tetragonal Al3Rh2Ir (space group P4/mmm) by HSE06 → V/N 13 Å3/atom
triclinic W2MnMgO8 (space group P-1), 2 + 2 superlattice by r2SCAN+rVV10 (remark: not the ground state) → computed bandgap 1.6 eV
rhombohedral TaSeS (space group R3m), 1 + 1 superlattice by r²SCAN → mean density of states in a window of roughly ±0.4 eV centred on EF 0.625 states/eV per atom
TiCo2Al2 (space group R3m) by optPBE-vdW → mean density of states in a window of roughly ±0.4 eV centred on EF 0.994 states/eV per atom, spin polarization near the Fermi level -14.37 %, maximum local spin moment 0.670 Bohr magnetons
hexagonal InAu (space group P6_3/mmc) by r2SCAN+D3(BJ)-ATM → V/N 22 Å3/atom
Mn2CoIrPt4 (space group P4/mmm), 2 + 2 superlattice by HSE06 (remark: not the ground state; doubtful: it includes the strain energy of another functional's geometry) → formation energy per atom -0.5 eV/atom
HfBiSb (space group P4/nmm), 1 + 1 superlattice by GGA-PBEsol → K0 87 GPa
orthorhombic PtRuV2 (space group Pmmm), 2 + 2 superlattice by GGA-PBEsol → V/N 14 Å3/atom
monoclinic GaAlAgS3Br (space group Pm), 2 + 2 superlattice by GGA-PBEsol → hole eff. mass (directional harmonic avg.) 0.819 m_0
InGa2AsPSb (space group Pmn21), 2 + 2 superlattice by PET-MAD-S 1.6 (machine-learned potential) → formation energy per atom -0.3 eV/atom
monoclinic Cr2MoTaC2 (space group Pm) by r2SCAN+rVV10 → formation energy per atom -0.2 eV/atom
tetragonal Mn2HfP2 (space group I4/mmm) by OFR2 → mean density of states in a window of roughly ±0.4 eV centred on EF 0.710 states/eV per atom